Computed values

When the recoil ejection of RuO from the surface of initially bare Ru(0001), then modified (added O: 11.9 per nm²) (kick along the outward normal to the group RuO as a whole with ligands that it shared with its neighbours, which has 9 Ru-Ru, 2 Ru-O and 2 O-Ru bonds to the surface and whose Ru lies 1.20 Å below the highest atom, 0.76 nm² cell at 0 K) is calculated with r2SCAN, the mean partial charge from Bader analysis on the oxygen attached to it before momentum transfer is -0.74 e and the mean partial charge from Bader analysis on the ruthenium attached to it before momentum transfer is 0.32 e.